Compound; Case; Theory; Remark; Relaxed final depth of the retained He beneath the highest host atom (above = negative) [Å]; Distance from the He that stays to the nearest W atom (after relaxing) [Å]; Number of bonds of the slab remaining broken among retained atoms, after relaxation
clean (100) surface of tungsten; one impact of a neutral 25 eV He atom, normal incidence, impact line 1.21 Å from one top W atom and 1.58 Å from another top W atom, slab at 0 K; r2SCAN molecular dynamics; "not checked against measurements; the slab is thin for this impact; one trajectory, not a mean"; 8.4; 1.85; 0.00